DFT results

tetragonal Hf$_3$C$_2$N(001) surface (I4/mmm), 13.7 Å film | DFT (PBE) | work function 3.13 eV
trigonal tellurium(10$\bar{1}$1) surface (P3$_1$21), 14.8 Å film | DFT (PBEsol) | work function 5.22 eV [measured: Te (P3121): work function = 4.8 eV (approximate value)]